{"compound": "CdHg2Zn2Se5", "space_group": "I-4m2", "method": "PBEsol", "VRH shear modulus G [GPa]": 18.59, "aggregate Young's modulus Y (VRH) [GPa]": 50.25, "elastic tensor component C11 [GPa]": 85.54, "elastic tensor component C12 [GPa]": 33.07, "elastic tensor component C13 [GPa]": 49.35, "elastic tensor component C33 [GPa]": 72.86}
{"compound": "Li2 O3 Si1", "space_group": "Cmc2₁", "method": "PBEsol", "calculated width of the largest electronic gap close to EF [eV]": 5.154, "calculated ε(lowest unoccupied) − ε(highest occupied) [eV]": 5.154}
{"compound": "Li3SbNi2O6", "space_group": "C2/m", "system": "(010) surface, 13.4 Å film", "method": "SevenNet-0 (machine-learned potential)", "surface energy [J/m2]": 1.02}
{"compound": "Ge1 Si5 Ta1 Ti2", "space_group": "P1", "method": "WC", "remark": "doubtful: it includes the strain energy of another functional's geometry", "formation energy from the elements [eV/atom]": -0.57}
{"compound": "Cu1 Ni1 Ti4", "space_group": "P4/mmm", "system": "cobalt at the nickel position (Co_Ni), substitution level 1/4", "method": "r2SCAN+rVV10", "DOS within ~0.4 eV of EF [states/eV per atom]": 0.707}
{"compound": "Cd1 Mg1 S1 Se1", "space_group": "P4/mmm", "system": "(110) slab, slab thickness = 10.9 Å", "method": "HSE06", "average nearest-neighbor distance [Å]": 2.634, "extent of the slab's atomic coordinates along the surface normal [Å]": 8.778, "smallest interatomic separation [Å]": 2.479}
{"compound": "NaAgMnTe2", "space_group": "P3m1", "method": "LDA", "remark": "not the ground state", "calculated width of the largest electronic gap close to EF [eV]": 0.319, "calculated ε(lowest unoccupied) − ε(highest occupied) [eV]": 0.319}
{"compound": "Cl4 Cr1 Rb2", "space_group": "I4/mmm", "system": "(100) slab, slab thickness = 5.0 Å", "method": "r2SCAN+rVV10", "magnetization M [μB/atom]": 0.57}
{"compound": "Mg3Nb6O11", "space_group": "P-3m1", "system": "As substituting for Mg (4-fold site), 1 in 6", "method": "optB88-vdW", "remark": "doubtful: it includes the strain energy of another functional's geometry", "substitutional energy [eV]": 5.95}
{"compound": "EuGe2-type BaSi₂", "system": "neutral hydrogen interstitial (Hᵢ), in the barium-rich limit, using a cell of 27 atoms", "method": "PET-OMAD-S (machine-learned potential)", "formation energy [eV]": 0.00}
{"compound": "Nb2WAlC2", "space_group": "P3m1", "system": "neutral Nb vacancy (site 4 of 4), 48-atom cell, from the pure elements", "method": "r²SCAN", "formation energy [eV]": 4.12}
{"compound": "BaIn2Te4", "space_group": "P4/nbm", "method": "MACE-MPA-0 (machine-learned potential)", "cell volume per atom [Å³/atom]": 40.0}
{"compound": "Ba2SrZn2Ga2", "space_group": "R-3m", "system": "neutral Ba vacancy, 28-atom cell", "method": "HSE06", "DOS within ~0.4 eV of EF [states/eV per atom]": 0.687}
{"compound": "N1 Sc2", "system": "(001) slab, ~7 Å thick, outermost Sc replaced by Ti", "method": "PBEsol", "magnetization M [μB/atom]": 0.13}
{"compound": "CsAuH3", "space_group": "I4/mmm", "system": "(100) surface, 9.3 Å film", "method": "PBEsol", "ionization potential [eV]": 5.08}
{"compound": "O1 Ru1 Zr3", "space_group": "Cmcm", "system": "(110) slab, slab thickness = 12.6 Å", "method": "HSE06", "calculated band gap [eV]": 0.00}
{"compound": "Ag3 Al1 Zn3", "space_group": "P6₃/m", "system": "(0001) slab, slab thickness = 11.1 Å", "method": "BEEF-vdW", "E_vac − EF [eV]": 4.69}
{"compound": "Al2 Ga1 P1 Sb2", "space_group": "Imm2", "system": "(100) slab, slab thickness = 8.4 Å", "method": "HSE06", "average nearest-neighbor distance [Å]": 2.450, "extent of the slab's atomic coordinates along the surface normal [Å]": 7.012, "smallest interatomic separation [Å]": 2.317}
{"compound": "As1 C1 Ti2", "space_group": "R3̄m", "system": "vanadium at the titanium position, substitution level 1/14", "method": "r2SCAN+rVV10", "DOS within ~0.4 eV of EF [states/eV per atom]": 0.550}
{"compound": "Ba1 Bi1 Li1", "space_group": "P4/nmm", "system": "(100) slab, slab thickness = 12.4 Å", "method": "PBEsol", "conduction band minimum below the vacuum level [eV]": 2.20}
{"compound": "TaMo3", "space_group": "Fm-3m", "system": "(110) surface, 11.2 Å film", "method": "r²SCAN", "surface energy [J/m2]": 3.05}
{"compound": "Co1 Nb1", "space_group": "Pnma", "system": "(001) slab, slab thickness = 10.0 Å", "method": "PBEsol", "surface energy [J/m2]": 2.60}
{"compound": "P3 S1 Sc8 Te3", "space_group": "R3̄m", "system": "neutral interstitial phosphorus (Pᵢ), cell size N_atoms = 30", "method": "r2SCAN-L", "DOS within ~0.4 eV of EF [states/eV per atom]": 0.493}
{"compound": "Ta3C2", "space_group": "R-3m", "method": "SCAN+rVV10", "remark": "doubtful: it includes the strain energy of another functional's geometry", "formation energy from the elements [eV/atom]": -0.64}